Formula; Method; Remark; Si-I distance in the transition state (breaking bond) [Å]; Magnitude of the transition state's imaginary frequency (rigid slab) [cm-1]; Net Bader charge on the adsorbate in the transition state [e]; Zero-point correction to the forward barrier [eV]
I loss from SiI3CH3* to give SiI2CH3* and I* on Si-terminated C49-TiSi2(021) (a axis shortest, b axis longest); rev-vdW-DF2; -; 2.75; 43; -0.26; -0.01
reaction SiI* → I* + Si* on Si-terminated hexagonal MoSi2(10-11); rev-vdW-DF2; the barrier may be too low, as DFT didn't follow the whole path; 2.99; 24; -0.27; -0.01
SiICH3(ads) → SiCH3(ads) + I(ads) on Si-terminated PtSi(011) (axes b < a < c); rev-vdW-DF2; -; 2.92; 33; 0.32; -0.01
SiF2I_ads → SiF2_ads + I_ads on silicon-terminated NbSi2(10-12); rev-vdW-DF2; -; 3.67; 17; -0.52; -0.01
SiCl3I_ads → SiCl3_ads + I_ads on silicon-terminated CoSi2(111); rev-vdW-DF2; -; 2.78; 83; -0.14; -0.02